Computed values

Formula & Case & Functional & Work function φ [eV] \\
\hline
IrPtSi$_{2}$ & (100)-oriented film, thickness ≈ 7 Å, indices referred to the ordered cell & r2SCAN meta-GGA & 4.96 \\
Ni$_{2}$ZnGa & (110)-oriented film, thickness of about 8 Å, with substitution of the outermost Ga by Pb & DFT (PBEsol) & 4.24 \\